Calculated properties

Task: estimate the r2SCAN result for orthorhombic Cr₃Mn₅ (space group Cmmm).
Answer: electronic density of states at the Fermi level N(EF) 0.52 per eV per atom

Task: estimate the r2SCAN result for monoclinic NiPt₃Zn (space group C2/m).
Answer: electronic density of states at the Fermi level N(EF) 0.69 per eV per atom

Q: What does r2SCAN give for orthorhombic PdPtSb (space group Pnma)?
A: The electronic density of states at the Fermi level N(EF) is 0.47 per eV per atom.

Q: What does r2SCAN give for tetragonal TiNb₂Ir₉ (space group P4/mmm)?
A: The electronic density of states at the Fermi level N(EF) is 0.42 per eV per atom.